{"compound": "triclinic Sn2Pb8S5Se5", "space_group": "P-1", "system": "substitutional gallium impurity at the tin site, 1 out of 4", "method": "DFT-LDA", "remark": "doubtful: it includes the strain energy of another functional's geometry", "substitution energy [eV]": 0.41}
{"compound": "orthorhombic GaB4P5", "space_group": "Imm2", "system": "substitutional silicon impurity at the boron site (site 1 of 2), 1 out of 12", "method": "r2SCAN+rVV10", "substitution energy [eV]": 1.60}
{"compound": "tetragonal Ni2TiHfGe4", "space_group": "P4mm", "system": "substitutional tantalum impurity at the hafnium site, 1 out of 4", "method": "r2SCAN meta-GGA", "substitution energy [eV]": 1.04}
{"compound": "orthorhombic HfCuInSe3", "space_group": "Cmcm", "system": "substitutional cadmium impurity at the indium site, 1 out of 6", "method": "r2SCAN meta-GGA", "substitution energy [eV]": 0.75}
{"compound": "orthorhombic Hg2Cd2MgTe5", "space_group": "F222", "system": "substitutional bismuth impurity at the tellurium site (next to 4 Hg), 1 out of 15", "method": "DFT-LDA", "remark": "doubtful: it includes the strain energy of another functional's geometry", "substitution energy [eV]": 1.21}
{"compound": "beta-vanadia", "system": "substitutional lead impurity at the vanadium site (4-fold site), 1 out of 8", "method": "vdW-DF2", "remark": "doubtful: it includes the strain energy of another functional's geometry", "substitution energy [eV]": 7.94}
{"compound": "orthorhombic IrTa", "space_group": "Pmma", "system": "substitutional germanium impurity at the iridium site (site 1 of 2), 1 out of 12", "method": "HSE06 hybrid DFT", "substitution energy [eV]": 1.30}
{"compound": "AuCu3-type Ga3Sc", "system": "substitutional zinc impurity at the gallium site, 1 out of 24", "method": "GGA-PBEsol", "substitution energy [eV]": 0.05}
{"compound": "Sr2OTe", "space_group": "Cmcm", "system": "Br substituting for Te, 1 in 8", "method": "r2SCAN meta-GGA", "substitution energy [eV]": 0.63}
{"compound": "triclinic CsPH", "space_group": "P1", "system": "substitutional barium impurity at the cesium site (10-fold site), 1 out of 12", "method": "GGA-PBEsol", "substitution energy [eV]": 0.00}
{"compound": "tetragonal Sr2TeH2", "space_group": "I4/mmm", "system": "substitutional iodine impurity at the tellurium site, 1 out of 9", "method": "r2SCAN+SOC", "substitution energy [eV]": 0.97}
{"compound": "Sr2NiCuSb2", "space_group": "P-6m2", "system": "Fe substituting for Ni, 1 in 4", "method": "SevenNet-l3i5 (machine-learned potential)", "substitution energy [eV]": 0.92}
{"compound": "sudovikovite (platinum diselenide)", "system": "substitutional lithium impurity at the platinum site, 1 out of 9", "method": "rVV10", "substitution energy [eV]": -0.04}
{"compound": "orthorhombic disilver trioxide", "space_group": "Fdd2", "system": "substitutional lead impurity at the silver site, 1 out of 12", "method": "PET-OMat-S (machine-learned potential)", "substitution energy [eV]": -2.53}
{"compound": "Y2FePt3Si4", "space_group": "C222", "system": "La substituting for Y, 1 in 6", "method": "GGA-PBEsol", "substitution energy [eV]": 0.20}
{"compound": "trigonal Al2BP2As", "space_group": "P3m1", "system": "substitutional selenium impurity at the phosphorus site (next to 1 B), 1 out of 18", "method": "rSCAN", "remark": "doubtful: it includes the strain energy of another functional's geometry", "substitution energy [eV]": 1.00}
{"compound": "orthorhombic NbZrO4F", "space_group": "P222_1", "system": "substitutional nitrogen impurity at the oxygen site (next to 1 Nb), 1 out of 16", "method": "SevenNet-0 (machine-learned potential)", "substitution energy [eV]": 4.63}
{"compound": "tetragonal Au2Nb3", "space_group": "I4/mmm", "system": "substitutional platinum impurity at the niobium site (next to 2 Au and 12 Nb), 1 out of 15", "method": "GGA-PBEsol", "substitution energy [eV]": -0.01}
{"compound": "cubic MoBaO3", "system": "substitutional manganese impurity at the molybdenum site, 1 out of 8", "method": "GGA-PBEsol", "remark": "doubtful", "substitution energy [eV]": 0.79}
{"compound": "orthorhombic silicon diselenide", "system": "substitutional magnesium impurity at the silicon site, 1 out of 12", "method": "HSE06+D3(BJ)", "remark": "doubtful: it includes the strain energy of another functional's geometry", "substitution energy [eV]": 1.40}
{"compound": "A15 Mo3Si", "space_group": "Pm-3n", "system": "Pb substituting for Si, 1 in 8", "method": "OFR2", "remark": "doubtful: it includes the strain energy of another functional's geometry", "substitution energy [eV]": 3.18}
{"compound": "trigonal Pt2TiS5Se", "space_group": "P3m1", "system": "substitutional antimony impurity at the selenium site, 1 out of 4", "method": "MACE-MPA-0+D3(BJ) (machine-learned potential)", "substitution energy [eV]": 1.40}
{"compound": "tetragonal Hf2Ge", "space_group": "I4/mcm", "system": "substitutional gold impurity at the germanium site, 1 out of 8", "method": "r2SCAN meta-GGA", "remark": "doubtful: it includes the strain energy of another functional's geometry", "substitution energy [eV]": 1.53}
{"compound": "D019 InTi3", "space_group": "P6_3/mmc", "system": "substitutional tantalum impurity at the titanium site, 1 out of 18", "method": "r2SCAN meta-GGA", "substitution energy [eV]": 0.29}